Simulation summary

PBEsol gives body-centered cubic tantalum a N(E) within ~0.2 eV of EF of 1.302 states/eV per atom and a mean Fermi speed of 6.134 10⁵ m/s.
r²SCAN gives Pd2AuInSn (P3m1) a N(E) within ~0.2 eV of EF of 0.378 states/eV per atom, an intraband plasma frequency ωp (isotropic average) of 6.273 eV, an ωp (basal plane) of 6.816 eV, a bare c-axis plasma frequency ωp,c of 5.013 eV, a ρ × λ (directional average) of 11.18 10⁻¹⁶ Ω m² and an in-plane ρ0 × λ (⊥ c) of 10.13 10⁻¹⁶ Ω m².
PBE gives CdPt (No. 187) a N(E) within ~0.2 eV of EF of 0.543 states/eV per atom and a mean Fermi speed of 6.795 10⁵ m/s.
PBEsol predicts that lanthanum phosphide (No. 194) has a N(E) within ~0.2 eV of EF of 0.136 states/eV per atom, a polycrystalline shear modulus in the Voigt-Reuss-Hill approximation of 36.46 GPa, a VRH Young's modulus of 93.51 GPa, an elastic modulus C11 of 114.1 GPa, an elastic modulus C12 of 53.03 GPa and an elastic modulus C13 of 39.10 GPa.